Computed values

According to r2SCAN+rVV10, TiSTe (space group P-3m1) has a D_calc of 5.015 g/cm³, an avg. NN distance r_NN of 2.598 angstrom, a unit cell dimension a of 3.562 angstrom, a lattice constant c of 12.51 angstrom and a mean distance d_avg of the 6 nearest atoms from the Ti site of 2.598 angstrom.
According to r2SCAN, Mo5Nb2V (space group I4/mmm) has a D_calc of 9.393 g/cm³, an avg. NN distance r_NN of 2.740 angstrom, a unit cell dimension a of 6.325 angstrom, a lattice constant c of 6.333 angstrom and a mean distance d_avg of the 8 nearest atoms from the V site of 2.740 angstrom.
According to r2SCAN, Al3NiCu2Ti2Hf (space group Amm2) has a D_calc of 6.702 g/cm³, an avg. NN distance r_NN of 2.477 angstrom, a unit cell dimension a of 3.856 angstrom, a b-axis length of 11.00 angstrom, a lattice constant c of 6.321 angstrom and a mean distance d_avg of the 9 nearest atoms from the Cu site of 2.622 angstrom.
According to HSE06, MgZn2SSe2 (space group Cmc21) has a D_calc of 4.141 g/cm³, an avg. NN distance r_NN of 2.411 angstrom, a unit cell dimension a of 12.04 angstrom, a b-axis length of 6.978 angstrom, a lattice constant c of 6.588 angstrom and an average distance from Zn to its 4 nearest neighbors of 2.442 angstrom.